Calculated properties

Task: estimate the MS2 result for SnTeSe4 (space group C2/m, #12).
Answer: hole mass (harmonic mean over directions) 0.432 m_e

Task: estimate the HSE06 result for cesium aluminum sulfide (CsAlS2) (space group C2/c, #15) (on the lattice of CsAlSe2).
Answer: calculated band gap 4.12 eV

Q: What does r²SCAN give for LuNiPd3In (space group R3m) (remark: doubtful: it includes the strain energy of another functional's geometry)?
A: The formation energy is -0.59 eV per atom.

Q: What does GGA-PBEsol give for Nb2Co8NiGa (space group P3m1)?
A: The lattice constant a is 4.641 Å, the lattice constant c is 7.477 Å, the density is 9.353 g/cm³ and the mean distance to the nearest neighbour is 2.389 Å.

Q: What does GGA-PBEsol give for potassium lithium lead sulfide (KLiPb2S3) (space group Cm, #8) (remark: doubtful)?
A: The hole mass (harmonic mean over directions) is 2.803 m_e.

Q: What does GGA-PBEsol give for intermetallic Mn3Ni5 (space group Cmmm, #65) (-1% uniaxial strain along [010])?
A: The density of states within about 0.2 eV of the Fermi level is 0.864 states/eV per atom, the spin polarisation near the Fermi level is 18.30 %, the largest spin moment on one atom is 3.275 μB, the energy relative to the unstrained cell is 0.507 meV/atom and the uniaxial stress, positive in tension is -1.161 GPa.

Task: estimate the GGA-PBEsol result for intermetallic WNi4Al3 (space group I4/mmm, #139) (+2% uniaxial strain along [001], other dimensions held).
Answer: density of states within about 0.2 eV of the Fermi level 0.554 states/eV per atom, energy relative to the unstrained cell 3.869 meV/atom and uniaxial stress, positive in tension 4.816 GPa

Q: What does GGA-PBEsol give for Ba2TaTiO6 (space group P4/mmm)?
A: The bulk modulus is 183 GPa.

Task: estimate the LC-ωPBE result for LaAlP2O6 (space group R-3m) (at 10 GPa).
Answer: calculated band gap 9.69 eV

Q: What does GGA-PBEsol give for Cd6S5Te (space group R3)?
A: The volume is 26.2 Å³ per atom.

Q: What does r2SCANh give for MgCdCoAs2O8 (space group P1, #1) (-0.8% biaxial strain in the (001) plane)?
A: The largest spin moment on one atom is 2.728 μB.

Q: What does PET-OMat-S (machine-learned potential) give for Ba2NiSi3 (space group P-62m)?
A: The formation energy is -0.46 eV per atom.